{"compound": "Hf8V", "space_group": "I4/mmm", "method": "MACE-MPA-0 (machine-learned potential)", "remark": "without LO-TO splitting", "highest optical phonon frequency at Γ [cm⁻¹]": 117}
{"compound": "Al2Ag6Ni3Ir", "space_group": "No. 156", "method": "DFT (LDA)", "remark": "doubtful: it includes the strain energy of another functional's geometry", "ΔE_f [eV/atom]": 0.12}
{"compound": "Mo3VS7Se", "space_group": "No. 156", "system": "lattice fixed to that of TaMo3S7Se", "method": "rVV10", "DOS within ~0.4 eV of E_F [states/eV per atom]": 0.147, "spin polarization P close to the Fermi level [%]": -38.84, "largest local spin magnetic moment μ_spin [Bohr magnetons]": 0.810}
{"compound": "Ni7Co", "space_group": "No. 225", "system": "(001) plane strained biaxially by -1%", "method": "MEAM (force field)", "strain-induced change in total energy [meV per atom]": 1.772, "average of the two in-plane principal stresses (tension taken as positive) [GPa]": -2.640}